compound & symmetry & theory & result \\
\hline
MnH₂C₆O₄S & C2/c & r2SCAN+rVV10 & mean Bader charge on manganese atoms 1.62 e; mean Bader charge on hydrogen atoms 0.13 e; mean Bader charge on carbon atoms 0.51 e; mean Bader charge on oxygen atoms -1.29 e; mean Bader charge on sulfur atoms 0.27 e \\
Ga₄Sc₂Y & I4/mmm & r2SCAN & mean Bader charge on yttrium atoms 1.59 e; mean Bader charge on scandium atoms 1.40 e; mean Bader charge on gallium atoms -1.10 e \\
Mg₂₄Lu₅ & I4̄3m & r2SCAN & mean Bader charge on lutetium atoms 0.70 e \\
Ca4Bi2O & I4/mmm & r2SCAN+rVV10 & mean Bader charge on calcium atoms 1.41 e; mean Bader charge on bismuth atoms -2.03 e; mean Bader charge on oxygen atoms -1.56 e \\